Simulation summary

| Crystal | System | Functional | Remark | Quadrupole coupling C_Q of ¹¹⁵In [MHz] |
|---|---|---|---|---|
| amorphous In-Zn-O with In:Zn = 5:1 | In atom (bonded to 5 O at 2.05 to 2.30 Å), pristine structure from quench run 3 | HSE06 on r2SCAN geometries | such values missed their lab check, which had only other elements; a learned potential made the glass | -208 |
| amorphous In-Ga-O with In:Ga = 2:1 | In atom (bonded to 5 O; 3.90 Å from the defect) at an O vacancy holding two H (charge 0; as two H on metals; the missing O was bonded to 1 In and 2 Ga; nearest metals Ga at 2.0 Å, Ga at 2.1 Å, In at 2.4 Å, In at 2.9 Å and Ga at 3.6 Å) | LAK on r2SCAN geometries | such values missed their lab check, which had only other elements; a learned potential made the glass | 165 |
| amorphous oxide with a metal composition of In:Ga:Zn = 10:1:1 | In atom (bonded to 6 O; 2.45 Å from the defect) at an O vacancy (charge +2; the missing O was bonded to 2 In and 1 Ga; nearest metals Ga at 2.1 Å, In at 2.4 Å, In at 2.4 Å, Zn at 2.9 Å and In at 3.5 Å) | LAK on r2SCAN geometries | such values missed their lab check, which had only other elements; a learned potential made the glass | 100 |
| amorphous In-Ga-O with In:Ga = 3:1 | In atom (bonded to 6 O; 3.72 Å from the defect) at an O vacancy holding two H (charge +2; as one H on metal and a hydroxyl; the missing O was bonded to 3 In and 1 Ga; nearest metals In at 2.1 Å, Ga at 2.2 Å, In at 2.2 Å, In at 2.5 Å and In at 3.4 Å) | LAK on r2SCAN geometries | such values missed their lab check, which had only other elements; a learned potential made the glass | 166 |